Formula, Symmetry, System, Theory, Result
orthorhombic MgZrCo, Cmcm, pressurized to 9 GPa, r²SCAN, unit cell dimension a 3.073 Å; lattice parameter b 16.50 Å; lattice constant c 3.950 Å; mass density 5.786 g/cm3; mean nearest-neighbor separation 2.530 Å; minimum first-shell distance around Mg 2.518 Å
Sr2Ga2Al2TeS7, Cm, -1.2% uniaxial strain along [100], r²SCAN, unit cell dimension a 10.72 Å; lattice parameter b 10.69 Å; lattice constant c 6.052 Å; mass density 3.449 g/cm3; mean nearest-neighbor separation 2.407 Å; minimum first-shell distance around S 2.265 Å